First-principles data

With RPBE, we obtain for the (111) surface of MnCo7 [Fm-3m] an adsorption energy of O by RPBE of -0.33 eV, an adsorption energy of CO by RPBE of -1.58 eV and an adsorption energy of O less that of CO by RPBE of 1.24 eV.
With RPBE, we obtain for rhombohedral Pb₄GeTeS₄(11-20) [#160] (remark: relaxed again to a volume 10% larger than its try's) an adsorption energy of O by RPBE of 0.98 eV.
With RPBE, we obtain for monoclinic CuGeSiAs₃(20-1) [#8] an adsorption energy of O by RPBE of 0.16 eV, an adsorption energy of CO by RPBE of -0.38 eV and an adsorption energy of O less that of CO by RPBE of 0.54 eV.
Calculations on C15b ZrCu₅(111) with RPBE yield an adsorption energy of O by RPBE of -1.03 eV, an adsorption energy of OOH by RPBE of 2.60 eV and an adsorption energy of O less that of OOH by RPBE of -3.63 eV.